Calculated properties

We ran PBE+D4 on trigonal Cd2Zn2S3Se (P3m1) (+1.5% uniaxial strain along [0001]) and found that its strain energy Es is 1.378 meV atom⁻¹ and its uniaxial tensile stress (negative in compression) is 1.336 GPa.

We ran rigid-ion Morse (force field) on cubic Sr2TiSnO6 (Fm-3m) (-0.8% uniaxial strain along [110]) and found that its strain energy Es is 0.624 meV atom⁻¹ and its uniaxial tensile stress (negative in compression) is -1.975 GPa.

We ran rev-vdW-DF2+U on rhombohedral MnZrO3 (R-3) (on the lattice of MnTiO3) and found that its harmonic average of the effective mass of holes over crystal directions is 2.357 m_e and its largest atomic spin magnetic moment is 4.565 μ_B.

When monoclinic Sn3GeTe8 (P2/m) is calculated with PBE+D3(BJ), the average of the 3 shortest interatomic distances from the Te site is 3.005 angstrom.

We ran PET-OMat-S (machine-learned potential) on rhombohedral Ga3Al2PAs4 (R3m) and found that its ΔHf is -0.4 eV atom⁻¹.

We ran PBE on GeBiSbTe4 (I-4m2) (at 1 GPa) and found that its relative change in volume ΔV/V0 is -2.400 %.

We ran PET-OMAD-S (machine-learned potential) on a two-dimensional structure of ZrSeTe (+1% biaxial strain in its plane) and found that its strain energy Es is 1.415 meV atom⁻¹ and its average in-plane stress σ2D (+ tensile, − compressive) is 0.538 N/m.

When orthorhombic boron nitride (BN) (Fmm2) (+2.4% uniaxial strain along [100]) is calculated with rev-vdW-DF2, the first-shell N bond distance (max.) is 1.470 angstrom and the average strain perpendicular to the loading direction is -0.452 %.